Calculated properties

an O dangling bond (backed by two Hf) near the interface of amorphous HfO2 on monolayer WSe2, 1.6 Å into the amorphous HfO2 from interface 1 by HISS (remark: one site in one model; one charge is only metastable; the same calculation in HSE06 missed its lab check) => E_t − E_V (0/-1, ML WSe2) -0.85 eV